{"formula": "Cu(111) (clean surface)", "case": "MoO2Cl2 adsorbed on a full inhibitor layer of acetylacetone (enol) (bound by Hacac → C5H7O2* + ½ H2; 2.7 per nm²), 1.48 nm² surface unit cell", "xc": "transition-state theory on optB88-vdW//r²SCAN+rVV10", "remark": "not checked against measurements; the adsorbed precursor is ionized, so this holds only at about one per cell; with estimated vibrations", "Arrhenius activation energy of molecular desorption (400 °C) [eV]": 0.58, "log10 of the rate constant of molecular desorption in s⁻¹ (250 °C)": 10.9, "log10 of the rate constant of molecular desorption in s⁻¹ (400 °C)": 12.1, "log10 of the rate constant of molecular desorption in s⁻¹ (550 °C)": 12.9}
{"formula": "gas-phase reaction GaH2Et → GaH + C2H6", "xc": "transition-state theory on ωB97M(2)//PBE0-D3(BJ)", "remark": "not checked against measurements", "log10 of the high-pressure rate constant in s⁻¹ (200 °C)": -13.7, "log10 of the high-pressure rate constant in s⁻¹ (300 °C)": -9.0, "log10 of the high-pressure rate constant in s⁻¹ (400 °C)": -5.8}